| formula | symmetry | case | method | volume [Å^3/atom] |
|---|---|---|---|---|
| monoclinic La₂OSe₂ | P2₁/c | under biaxial strain of +1.6% in the (001) plane | PBEsol | 24.3 |